DFT results

We ran BEEF-vdW on Hf3PbC2 (P63/mmc, hexagonal) and found that its density of states N(E) averaged over approximately E_F ± 0.4 eV is 0.272 states/eV per atom.